Simulation summary

With DFT-LDA, we obtain for tetragonal InBN2 [P-4m2] a hole mass (harmonic mean over directions) of 0.311 m_e. Calculations on Be4Te3O [P-43m] with DFT (PBEsol) yield a transverse speed of sound in a polycrystal of 2.977 km/s and an elastic Debye temperature of 380.3 K.